r2SCAN+rVV10 run on Mg2SeBr2 (space group #166) finished: K0 = 29 GPa
r2SCAN meta-GGA run on HfTiCrMn3 intermetallic (space group #160) finished: K0 = 84 GPa
r2SCAN meta-GGA run on chromium germanide (Cr3Ge) (space group #123) finished: K0 = 89 GPa
r2SCAN meta-GGA run on potassium chromium hydride (K3CrH7) (space group #42) finished: K0 = 26 GPa
r2SCAN+rVV10 run on Ag2MgSnSe4 (space group I-42m) finished: K0 = 52 GPa
r2SCAN meta-GGA run on scandium rhodium phosphide (ScRhP) (space group #129) finished: K0 = 160 GPa
r2SCAN meta-GGA run on Ti5VNi4 (space group P4/m), no spin finished: K0 = 165 GPa
r2SCAN meta-GGA run on yttrium palladium arsenide (Y2PdAs2) (space group #194) finished: K0 = 97 GPa
r2SCAN meta-GGA run on niobium sulfide (Nb2S3) (space group #11) finished: K0 = 88 GPa
r2SCAN+U run on molybdenum rhenium oxide (Mo3ReO12) (space group #157) finished: K0 = 123 GPa
r2SCAN meta-GGA run on sodium metaborate (space group #122) finished: K0 = 161 GPa
r2SCAN meta-GGA run on erbium manganese germanide (ErMn2Ge2) (space group #139) finished: K0 = 87 GPa
r2SCAN meta-GGA run on ruthenium boride (Ru2B3) (space group #194) finished: K0 = 316 GPa
r2SCAN meta-GGA run on Ti4MnIn2Ga intermetallic (space group #47) finished: K0 = 100 GPa
r2SCAN+U+rVV10 run on potassium iron chloride (K2Fe2Cl7) (space group #74) finished: K0 = 33 GPa
r2SCAN+U+rVV10 run on cobalt chromium fluoride (CoCrF7) (space group #1) finished: K0 = 25 GPa